Computed values

AuS2I [C2221, orthorhombic]
functional: rev-vdW-DF2
formation energy: -0.16 eV/atom

Ca4TaNbO9 [P3c1, trigonal]
functional: DFT-PBEsol
formation energy: -3.12 eV/atom

AgNaIn2Se4 [I-42m, tetragonal]
functional: OFR2
formation energy: -0.65 eV/atom

TaTi3Bi2P2 [P3m1, trigonal]
functional: DFT-PBEsol
formation energy: -0.70 eV/atom

Zr3ScPt4Pd8 [I4/mmm, tetragonal]
functional: DFT-PBEsol
formation energy: -0.96 eV/atom

Sc6RuSe2 [P-62m, hexagonal]
functional: DFT-HSE06
remark: doubtful: it includes the strain energy of another functional's geometry
formation energy: -0.94 eV/atom

CuPd6Sb2 [P-62m, hexagonal]
functional: SG4
formation energy: -0.34 eV/atom

YVNi2Sn2 [R3m, rhombohedral]
functional: DFT-PBEsol
formation energy: -0.44 eV/atom

Cd5SnSe4Te2 [Pmm2]
functional: BLYP
remark: doubtful: it includes the strain energy of another functional's geometry
formation energy: -0.20 eV/atom

La2MnIr4As3 [P-4m2, tetragonal]
functional: DFT-r2SCAN
remark: not the ground state; doubtful
formation energy: -0.84 eV/atom

HgZn2S2Te [P3m1, trigonal]
functional: DFT-PBEsol
formation energy: -0.43 eV/atom

AcOH [R-3m, rhombohedral]
functional: DFT-r2SCAN
formation energy: -2.39 eV/atom

Rh2Ag [P-3m1, trigonal]
functional: DFT-PBEsol
formation energy: 0.16 eV/atom

W2ReTe4Se2 [P3m1, trigonal]
functional: DFT-HSE06
remark: doubtful: it includes the strain energy of another functional's geometry
formation energy: -0.12 eV/atom

CaCu4In2Sn [R-3m, rhombohedral]
functional: DFT-PBEsol
formation energy: -0.05 eV/atom

ScNi6Zn [P-6m2, hexagonal]
functional: DFT-HSE06
remark: doubtful: it includes the strain energy of another functional's geometry
formation energy: -0.21 eV/atom

K2PuCl6 [P-3m1, trigonal]
functional: PET-OMat-S (machine-learned potential)
formation energy: -2.06 eV/atom

Re3S4Se2 [P3m1, trigonal]
functional: HSE06+D3(BJ)
remark: doubtful: it includes the strain energy of another functional's geometry
formation energy: -0.25 eV/atom

Ni2In-type Mn2Sn, ferromagnetic
functional: DFT-r2SCAN
formation energy: 0.01 eV/atom

ordered NaHgAs0.5P0.5 [P-4m2, tetragonal]
functional: DFT-HSE06
remark: doubtful: it includes the strain energy of another functional's geometry
formation energy: -0.24 eV/atom

Ba5As2OTe [P4/mmm, tetragonal]
functional: DFT-PBEsol
formation energy: -1.56 eV/atom

Y4SiPTeSe [Imma, orthorhombic], C2/m chemical order, 50% hetero-pairs
functional: DFT-PBEsol
formation energy: -1.50 eV/atom

Mg5SnSTeSe4 [Cm]
functional: MACE-MPA-0 (machine-learned potential)
formation energy: -1.01 eV/atom

FeSc2Si2 [Immm, orthorhombic]
functional: DFT-r2SCAN
formation energy: -0.66 eV/atom

Fe7Ni [P2/m, monoclinic]
functional: DFT-r2SCAN
remark: doubtful: it includes the strain energy of another functional's geometry
formation energy: -0.01 eV/atom

K2MoBr5I [I4mm, tetragonal]
functional: DFT-r2SCAN
formation energy: -1.36 eV/atom

NbPt2Se6 [C2/m, monoclinic]
functional: rev-vdW-DF2
formation energy: -0.43 eV/atom

TaRh3 [P63/mmc, hexagonal]
functional: DFT-HSE06
formation energy: -0.76 eV/atom

Cu3MnSe2S2 [Cmm2, orthorhombic]
functional: BEEF-vdW
remark: doubtful: it includes the strain energy of another functional's geometry
formation energy: -0.34 eV/atom

Ca3FeRuS8 [R3m]
functional: DFT-r2SCAN
formation energy: -0.98 eV/atom

TiW2Cu [P4mm, tetragonal]
functional: RPA@r2SCAN
formation energy: 0.13 eV/atom

NbMo6 [Fmmm, orthorhombic]
functional: PET-OMAD-S (machine-learned potential)
formation energy: -0.02 eV/atom